{"compound": "TaMo2", "space_group": "P4/mmm, no. 123", "system": "(110) face, 6.7 Å film", "method": "PBEsol", "surface energy per unit area [J/m2]": 3.21}